## Mg₅Rh₄Pd [P4/mmm, no. 123]
r2SCAN+rVV10 results
near-Fermi-level density of states (DOS, window half-width ≈ 0.2 eV): 0.422 states/eV per atom

## Pt₂Ag [P3̄m1, no. 164], (101̄1) facet, 13.6 Å film
DFT-PBEsol results
near-Fermi-level density of states (DOS, window half-width ≈ 0.2 eV): 1.057 states/eV per atom

## WCoPt₂ [I4/mmm, no. 139]
BEEF-vdW results
near-Fermi-level density of states (DOS, window half-width ≈ 0.2 eV): 1.238 states/eV per atom
average electron speed at the Fermi level: 2.376 10⁵ m/s
spin polarization P close to the Fermi level: -47.61 %
highest spin moment of any atom: 0.848 μ_B

## BaZn₂ [Imma, no. 74]
DFT-r2SCAN results
near-Fermi-level density of states (DOS, window half-width ≈ 0.2 eV): 0.571 states/eV per atom

## Ru2CuAl3 [P4/mmm], (110) surface, 8.6 Å film
r2SCAN+SOC results
near-Fermi-level density of states (DOS, window half-width ≈ 0.2 eV): 0.450 states/eV per atom

## Pd₅In₂Ge [Pbam, no. 55], (100) facet, 5.6 Å film
DFT-HSE06 results
near-Fermi-level density of states (DOS, window half-width ≈ 0.2 eV): 0.343 states/eV per atom

## VRu, (110)-oriented slab, about 13 Å thick, with Cu for the outermost Ru
DFT-r2SCAN results
remark: doubtful
near-Fermi-level density of states (DOS, window half-width ≈ 0.2 eV): 0.935 states/eV per atom

## CsF2 [I4/mmm]
DFT (LDA) results
near-Fermi-level density of states (DOS, window half-width ≈ 0.2 eV): 0.584 states/eV per atom
average electron speed at the Fermi level: 3.998 10⁵ m/s

## Ta2W5 [R-3m]
DFT-r2SCAN results
near-Fermi-level density of states (DOS, window half-width ≈ 0.2 eV): 0.360 states/eV per atom

## Mg4ZnSn3 [P4/mmm]
N12 results
near-Fermi-level density of states (DOS, window half-width ≈ 0.2 eV): 0.417 states/eV per atom

## FeCo2Ni2 [R3m], (11-20) surface, 7.4 Å film
DFT-r2SCAN results
near-Fermi-level density of states (DOS, window half-width ≈ 0.2 eV): 0.826 states/eV per atom
spin polarization P close to the Fermi level: -65.41 %
highest spin moment of any atom: 3.257 μ_B

## AuCu₂Sn₄, (0001)-oriented slab, about 9 Å thick (on the ordered crystal's own axes)
DFT-HSE06 results
near-Fermi-level density of states (DOS, window half-width ≈ 0.2 eV): 0.375 states/eV per atom

## Cu₂HgGeS₂Te₂ [Fmm2, no. 42]
DFT-r2SCAN results
near-Fermi-level density of states (DOS, window half-width ≈ 0.2 eV): 0.071 states/eV per atom
GH: 20.86 GPa
Hill Young's modulus EH: 55.92 GPa
νH: 0.340
longitudinal wave velocity of the polycrystalline aggregate: 3.733 km/s
polycrystalline shear wave velocity: 1.837 km/s

## SrMg₂PtGe [I4mm, no. 107], (100) facet, 4.4 Å film
DFT-r2SCAN results
remark: doubtful
near-Fermi-level density of states (DOS, window half-width ≈ 0.2 eV): 0.438 states/eV per atom

## Ag₄Cu [Cmcm, no. 63], (001) facet, 8.0 Å film
DFT (LDA) results
remark: doubtful: the k-mesh, or the interpolation on it, may be too coarse
near-Fermi-level density of states (DOS, window half-width ≈ 0.2 eV): 0.285 states/eV per atom

## Ti₃V, (110)-oriented slab, about 11 Å thick, with Hf for the outermost Ti
DFT-PBEsol results
remark: doubtful: the average over energy may be far from the value at the Fermi level itself, and can even change the other way
near-Fermi-level density of states (DOS, window half-width ≈ 0.2 eV): 1.333 states/eV per atom